Computed values

compound & symmetry & case & method & result \\
\hline
Rb$_4$PtPdF$_{12}$ & R$\bar{3}$m & - & PET-MAD-S 1.6 (machine-learned potential) & elastic constant C44 8.89 GPa \\
MoPtSi & F-43m & - & DFT (PBEsol) & elastic constant C44 12.11 GPa; Poisson's ratio (Hill average) 0.477; longitudinal speed of sound in a polycrystal 4.590 km/s; transverse speed of sound in a polycrystal 0.971 km/s; elastic Debye temperature 128.4 K \\
ordered Ge$_{0.5}$Sn$_{0.5}$S$_{1.5}$Se$_{0.5}$ & P3m1 & - & PET-OMAD-S+D3(BJ) (machine-learned potential) & elastic constant C44 16.12 GPa \\
Mg$_2$PI & R3m & in the unit cell of Mg$_2$PBr & SevenNet-l3i5+D3(BJ) (machine-learned potential) & elastic constant C44 5.80 GPa \\